Computed values

At the r²SCAN level, Yb2AlTaO6 (Fm-3m) shows an ε<sub>∞</sub> (r2SCAN) of 7.35.
At the r²SCAN level, SrCu<sub>2</sub>O<sub>2</sub> (I4<sub>1</sub>/amd, tetragonal) shows an ε<sub>∞</sub> (r2SCAN) of 5.57.
At the r²SCAN level, Cs<sub>2</sub>HgCdF<sub>6</sub> (Fm-3m, cubic) shows an ε<sub>∞</sub> (r2SCAN) of 2.68.
At the r²SCAN level, BaP<sub>3</sub> (P2<sub>1</sub>/c, monoclinic) shows an ε<sub>∞</sub> (r2SCAN) of 9.01.
At the r²SCAN level, NaSn4(PO4)3 (R3c) shows an ε<sub>∞</sub> (r2SCAN) of 3.37.
According to r²SCAN, Ca3TeO6 (R-3) has an ε<sub>∞</sub> (r2SCAN) of 3.21.
At the r²SCAN level, PbSnO2 (Pmma) shows an ε<sub>∞</sub> (r2SCAN) of 6.72.
At the r²SCAN level, LiBH<sub>4</sub> (P2<sub>1</sub>, monoclinic) shows an ε<sub>∞</sub> (r2SCAN) of 2.48.